When tetragonal CuCdMg in P4/nmm (on the lattice of MgAgCu) is calculated with r²SCAN, the electronic density of states near the Fermi level (within about 0.2 eV) is 0.215 states/eV per atom, the directionally averaged bare plasma frequency is 7.870 eV, the intraband plasma energy for polarisation parallel to the basal plane is 7.939 eV, the Drude plasma frequency for light polarized along c is 7.731 eV, the orientationally averaged ρλ figure of merit is 10.39 10⁻¹⁶ Ω m² and the in-plane ρλ product is 10.07 10⁻¹⁶ Ω m². We ran HSE06 on orthorhombic FeCaSrBaO₅ in Imm2 (at 4 GPa) and found that its electronic density of states near the Fermi level (within about 0.2 eV) is 0.079 states/eV per atom, its spin polarisation near the Fermi level is -54.56 % and its maximum site-projected spin moment is 2.647 Bohr magnetons. We ran LDA on trigonal Hf₃S₃Se₂Te in P3m1 (+2.25% biaxial strain in the (0001) plane, other dimensions held) and found that its electronic density of states near the Fermi level (within about 0.2 eV) is 0.193 states/eV per atom, its ΔE vs. the undeformed cell is 8.690 meV atom⁻¹ and its ⟨σ∥⟩ (tension positive) is 2.971 GPa. We ran SG4 on tetragonal CuLa₂Sr in P4mm (on the lattice of SrLa2Ag) and found that its electronic density of states near the Fermi level (within about 0.2 eV) is 1.192 states/eV per atom and its Fermi-surface average of vF is 2.474 10⁵ m/s. When TiMo2Ru3 in P4/mmm (on the lattice of TiTa2Ru3) is calculated with HSE06, the electronic density of states near the Fermi level (within about 0.2 eV) is 0.881 states/eV per atom. When V2GeN in P63/mmc is calculated with rev-vdW-DF2, the electronic density of states near the Fermi level (within about 0.2 eV) is 0.881 states/eV per atom. We ran LDA on monoclinic Ni₄TeS₃ in Pm (-0.75% uniaxial strain along [100]) and found that its electronic density of states near the Fermi level (within about 0.2 eV) is 0.721 states/eV per atom. We ran HISS on L21 InPd₂Hf and found that its electronic density of states near the Fermi level (within about 0.2 eV) is 0.426 states/eV per atom and its Fermi-surface average of vF is 6.017 10⁵ m/s. We ran BEEF-vdW on TaW3Ni2 in Fmm2 and found that its electronic density of states near the Fermi level (within about 0.2 eV) is 0.920 states/eV per atom. We ran rev-vdW-DF2 on tetragonal TiGe in P4/mmm and found that its electronic density of states near the Fermi level (within about 0.2 eV) is 0.822 states/eV per atom. When Mo3Cr in Immm is calculated with MS-PBEl, the electronic density of states near the Fermi level (within about 0.2 eV) is 0.622 states/eV per atom and the Fermi-surface average of vF is 6.347 10⁵ m/s. When tetragonal SnBaN in P4₂/mmc is calculated with PBEsol, the electronic density of states near the Fermi level (within about 0.2 eV) is 0.532 states/eV per atom, the arithmetic mean of the Voigt and Reuss shear moduli is 35.05 GPa, the modulus of elasticity (Hill average) is 86.94 GPa, the elastic constant C11 is 125.6 GPa, the elastic constant C12 is 49.48 GPa and the elastic constant C13 is 34.71 GPa.